First-principles data

formula & theory & remark & result \\
\hline
iron-silicon-boron metallic glass (72 at.% Fe, 12 at.% Si and 16 at.% B) & r2SCAN & a learned potential made the glass & density 6.973 g/cm³; mean coordination 12.1; mean bond length 2.485 Å; formation energy -0.0453 eV/atom \\
cobalt-iron-niobium-silicon metallic glass (50 at.% Co, 21 at.% Fe, 12 at.% Nb and 17 at.% Si) & r2SCAN & a learned potential made the glass & density 7.879 g/cm³; mean coordination 12.5; mean bond length 2.581 Å; formation energy -0.0974 eV/atom \\
a-Al-Si-O (cation ratio Al:Si = 50:50) & r2SCAN+rVV10 & a learned potential made the glass & density 2.562 g/cm³; Young's modulus 86.5 GPa; mean coordination of the cations 4.17; mean bond length 1.713 Å; formation energy -3.04 eV/atom \\
amorphous Fe71Zr14Co9Si6 & r2SCAN & a learned potential made the glass & density 7.404 g/cm³; mean coordination 12.6; mean bond length 2.671 Å; formation energy -0.00813 eV/atom \\